At the r²SCAN level, ordered Sn0.25Ge0.625Si0.125 in Aem2 (remark: doubtful: it includes the strain energy of another functional's geometry) shows a total-energy difference E − E(ordered I-4) of 7.200 meV atom⁻¹.